First-principles data

CaB2H8 in P42/m, Ba substituting for Ca, 1 in 4 | OFR2 | ΔE_sub -0.36 eV
PtNiGe2 (platinum nickel germanide) in P21/m | r2SCAN+rVV10 | electronic density of states near the Fermi level (within about 0.4 eV) 0.328 states/eV per atom
RuTlTeO6(11-20) in P312, 7.9 Å thick film | PBEsol | WF 5.83 eV
Sr3V2AsO7 in Cm, far pair | r2SCAN+D3(BJ)-ATM (remark: doubtful: the reference from which the result counts may be unsound) | E_int of the pair (< 0 for attraction) -0.240 eV
Cd3Se2Te in Imm2 | r2SCAN | calculated E_gap 0.91 eV
BaMn3As3 in P63/m, (0001) surface, 10.2 Å film | optB88-vdW | calculated E_gap 0.00 eV
Ta2WC3 (tantalum tungsten carbide) in I4/mmm, (001)-oriented surface, 6.6 Å thick film | LDA (remark: doubtful: it includes the strain energy of another functional's geometry) | surface energy γ 1.89 J/m^2
cubic Laves phase TiCr2, Mo(Cr) defect, 1/16 substitution | MACE-MPA-0 (machine-learned potential) | ΔE_sub 0.31 eV